First-principles data

Within HSE06, La_Ca in Ca2CuO3 in No. 71 (site fraction 1/10) is found to have a substitution energy of -1.38 eV.
Within r2SCAN, the VIr3 (311) surface in No. 221 (thickness t = 5.7 Å) is found to have a density of states within about 0.2 eV of the Fermi level of 1.114 states/eV per atom.